First-principles data

trippkeite copper(II) metaarsenite (1 1 0) surface, on: anion / DFT (r2SCAN) / adsorption energy of H on an anion: 0.61 eV
orthorhombic HoOF (holmium oxyfluoride) [#62] / DFT (r2SCAN) (remark: 4f moments left out) / magnetic moment: 0.00 μB/atom
monoclinic ordered In0.5Al0.5I2 [#11] / r2SCAN+rVV10 / volume: 41.1 Å³/atom
cubic Laves phase lanthanum dialuminide / DFT (r2SCAN) / formation energy: -0.54 eV/atom [observed: formation enthalpy -36 kcal/mol (298 K)]
CdIn6SnTe8Se4 [P1] / r2SCAN+rVV10 / theoretical band gap: 0.69 eV
triclinic Li7TlAg32F40 (1 1 -1) surface [#1] / DFT (r2SCAN) / surface energy: 0.47 J/m2
triclinic ScTi3O8 (2 0 1) surface [#2], on: anion / r2SCAN+U / adsorption energy of H on an anion: -3.06 eV
orthorhombic Ca3Lu2Ge5 (1 1 0) surface [#62] / DFT (r2SCAN) / work function: 3.44 eV
orthorhombic KY4Ge5 [#63] / DFT (r2SCAN) / formation energy: -0.81 eV/atom
tetragonal In5Bi3O (2 1 1) surface [#140] / r2SCAN+rVV10 / surface energy: 0.50 J/m2
Y3Si6N11 [P4bm] / hybrid DFT (HSE06) / theoretical least direct gap: 4.38 eV / density: 4.13 g/cm³ / energy above competing phases: -47 meV/atom
Ag3NbS4 [Pmn21] / DFT (r2SCAN) / density: 4.83 g/cm³ / energy above competing phases: 9 meV/atom / cohesive energy: 3.91 eV/atom
triclinic Tm3Bi13O24 [#1] / DFT (r2SCAN) / volume: 15.9 Å³/atom
hexagonal Ni5BeGe3 (10-10) surface [#193], spin polarization neglected / DFT (r2SCAN) / surface energy: 1.11 J/m2
Zr2O [P-3m1] / DFT (r2SCAN) / shear modulus: 96 GPa / Young's modulus: 242 GPa
trigonal GaTiF7 [#152] / hybrid DFT (HSE06) / theoretical least direct gap: 6.70 eV
LiHg10Zn6RuO18 [P1] / hybrid DFT (HSE06) / theoretical band gap: 2.14 eV
rhombohedral LaPdPt2 [#166] / DFT (PBEsol) / density: 14.06 g/cm³ / energy above competing phases: 6 meV/atom / states at Fermi level: 0.76 per eV per atom
hexagonal AcAl3 [#194] / DFT (r2SCAN) / density: 5.24 g/cm³ / energy above competing phases: -16 meV/atom / cohesive energy: 3.99 eV/atom / states at Fermi level: 0.36 per eV per atom
KIn(SH)3 [R-3] / hybrid DFT (HSE06) / theoretical least direct gap: 3.95 eV / theoretical band gap with spin-orbit coupling: 3.73 eV
alpha-gadolinium molybdate / hybrid DFT (HSE06) / formation energy: -2.51 eV/atom
orthorhombic Pd2IrAsTe2 [#62] / DFT (r2SCAN) / shear modulus: 34 GPa / Young's modulus: 94 GPa
Ag2CdSnTe2Se2 [Fmm2] / the study of doping limits (r2SCAN+rVV10, against HSE06's band edges) / n-type doping limit below the conduction-band bottom: 0.01 eV / p-type doping limit above the valence-band top: 0.01 eV
L12 YPd3 [Pm-3m], (111) surface / RPBE / adsorption energy of O by RPBE: 0.43 eV
ordered inverse spinel zinc orthostannate [#91] / r2SCAN+rVV10 / density: 6.48 g/cm³ / energy above competing phases: 3 meV/atom / cohesive energy: 4.39 eV/atom [observed: Zn2SnO4 (spinel, Fd-3m): density 6.393 g/cm³ (X-ray density)]
triclinic Al2V4O13 [#2] / DFT (r2SCAN) / magnetic moment: 0.00 μB/atom
triclinic In14CrGe6S28 [#2] / r2SCANh (remark: the magnetic order is undecided) / magnetic moment: 0.08 μB/atom
rhombohedral Mg2Pt3O8 [#166] / DFT (r2SCAN) / volume: 11.8 Å³/atom
Zr5Se4 [I4/m] / DFT (r2SCAN) / elongation of the equilibrium shape: 2.04 / flatness of the equilibrium shape: 1 / share of the equilibrium shape on its main form of face: 72 % / mean surface energy of the equilibrium shape: 0.71 J/m² / formation energy of a 5 nm particle: -1.138 eV per atom / sphericity of the equilibrium shape: 0.82
orthorhombic ErAu3 [#59] / DFT (r2SCAN) / shear modulus: 33 GPa / Young's modulus: 91 GPa
hexagonal MnSi2 (manganese disilicide) [#180] / DFT (r2SCAN) / formation energy: -0.13 eV/atom
Hf2Po [C2/m] / DFT (r2SCAN) / formation energy: -0.35 eV/atom